Calculated properties

vdW-DF3-opt1 predicts that CaIrRuSn2 (I-4m2) has a mean density of states in a window of roughly ±0.2 eV centred on EF of 0.561 states/eV per atom.

WC gives WC-type HfS a mean density of states in a window of roughly ±0.2 eV centred on EF of 0.071 states/eV per atom.

r2SCAN gives ordered Ta0.5Nb0.5C (R3m) a mean density of states in a window of roughly ±0.2 eV centred on EF of 0.085 states/eV per atom.

PBEsol predicts that PbWF6 (R-3) has a mean density of states in a window of roughly ±0.2 eV centred on EF of 1.794 states/eV per atom.

r2SCAN predicts that NiAs-type TiS (uniaxial strain ∥ [1-100]: -2.4%) has a mean density of states in a window of roughly ±0.2 eV centred on EF of 0.532 states/eV per atom, a mean carrier speed at the Fermi energy of 2.785 10⁵ m/s, a strain energy per atom of 3.437 meV/atom and a uniaxial stress (tension positive) of -3.806 GPa.

PBEsol gives InAl4N3As2 (R3m) (constrained to the InGa4N3As2 lattice) a mean density of states in a window of roughly ±0.2 eV centred on EF of 0.144 states/eV per atom.

PBEsol+SOC predicts that ordered LaZnAl2Si0.5Ge0.5 (Amm2) has a mean density of states in a window of roughly ±0.2 eV centred on EF of 0.506 states/eV per atom.

PBEsol predicts that ordered Sr0.5Ca0.5Br (R-3m) has a mean density of states in a window of roughly ±0.2 eV centred on EF of 0.613 states/eV per atom and a mean carrier speed at the Fermi energy of 3.365 10⁵ m/s.